| formula | space group | method | remark | TO phonon wavenumber at the Brillouin zone centre [cm^-1] |
|---|---|---|---|---|
| pyrophanite (MnTiO3) | R-3 | revPBE | the highest polar mode's | 623 |